Calculated properties

DFT-r2SCAN predicts that tetragonal Ti$_{2}$CuIn (I4/mmm) has a fractional change in magnetic moment per fractional change in volume of 1.44 and a bulk modulus (K) of 117 GPa.